Computed values

When Tl4Ti3S14 (No. 15) is calculated with DFT-r2SCAN, the electronic dielectric permittivity ε_el (r2SCAN meta-GGA) is 7.79.
We ran DFT-r2SCAN on Ta2VC3 (No. 12) and found that its formation energy per atom is -0.62 eV per atom.